We ran PBEsol on HSE06 geometries on Zr on Hf's site next to Zr on Hf's site in monoclinic HfO2 (space group P21/c) (charge -1, spin 1/2, about C1 symmetry, nucleus: Hf with 7 O at 2.05 to 2.24 Å, 3.43 Å from the atom with the most spin) and found that its site spin magnetisation (Voronoi-cell integration) is 0.028 electrons.
We ran ωB97X-D3(BJ) on the gas-phase protolysis Al(CH3CH(CH3)O)(CH3)(NH2) + NH3 → Al(CH3CH(CH3)O)(NH2)2 + CH4 and found that its ΔS_rxn at 298 K and 1 bar is -11.3 J/(mol K) and its change in zero-point energy on reaction is 0.3 kJ/mol.
We ran HSE06 on r2SCAN geometries on an O atom (bonded to 2 Ga and 1 Zn; 3.04 Å from the defect) at interstitial H (charge -1; as H on metal; nearest metals Zn at 1.6 Å, Zn at 1.8 Å, Ga at 3.1 Å, Ga at 3.2 Å and Zn at 3.3 Å) in Ga-Zn-O in the amorphous phase (Ga:Zn at. ratio 1:1) (remark: such values missed their lab check; a learned potential made the glass; usually not the lowest form at this charge) and found that its ¹⁷O quadrupolar coupling constant C_Q is 4.29 MHz.
When a Ga atom (bonded to 4 O; 3.56 Å from the defect) at interstitial H (charge -1; as H on metal; nearest metals Ga at 1.6 Å, In at 2.4 Å, In at 3.1 Å, In at 3.3 Å and Ga at 3.6 Å) in amorphous In-Ga oxide (In:Ga = 3:1) is calculated with LAK on r2SCAN geometries (remark: such values missed their lab check; a learned potential made the glass; usually not the lowest form at this charge; includes a lasting rearrangement of the glass), the ⁷¹Ga quadrupolar coupling constant C_Q is -15.0 MHz.